Calculations on melilite-type Ca2CoO7Si2 (non-spin-polarized) with GGA-PBE yield a total energy with respect to the ferromagnetically initialised solution of 1804 meV per Co atom.
Calculations on Co6GeSiTa in No. 174 (antiferromagnetic order between adjacent (0001) planes) with GGA-PBE (remark: doubtful: it includes the strain energy of another functional's geometry) yield a total energy with respect to the ferromagnetically initialised solution of 11.42 meV per Co atom.
With GGA-PBE, we obtain for α-CoO4S (non-spin-polarized) a total energy with respect to the ferromagnetically initialised solution of 973.3 meV per Co atom.
With LDA, we obtain for Co2SnZn in No. 123 (non-spin-polarized) (remark: doubtful: it includes the strain energy of another functional's geometry) a total energy with respect to the ferromagnetically initialised solution of -0.45 meV per Co atom.